Simulation summary

BiSbSe2Te (R3m), -1.5% biaxial strain in the (0001) plane; LDA; energy relative to the unstrained cell: 3.539 meV/atom; mean in-plane stress, positive in tension: -1.362 GPa